Calculated properties

PBEsol gives an α-In2Se3-type monolayer of Ga2Se3 at the transition state of uniform polarization reversal (the polar form is taken with its fourfold metal below and sixfold above, doped by two symmetric gates, carriers at 300 K, atoms held fixed) (remark: not checked against measurements) an electronic free energy relative to its polar form with 10×10¹³ holes per cm² of 12.77 meV per 5-atom cell, an electronic free energy relative to its polar form with 3×10¹³ holes per cm² of 57.94 meV per 5-atom cell, an electronic free energy relative to its polar form with 1×10¹³ holes per cm² of 73.99 meV per 5-atom cell, an electronic free energy relative to its polar form with no carriers of 82.51 meV per 5-atom cell, an electronic free energy relative to its polar form with 1×10¹³ electrons per cm² of 86.66 meV per 5-atom cell and an electronic free energy relative to its polar form with 3×10¹³ electrons per cm² of 94.62 meV per 5-atom cell.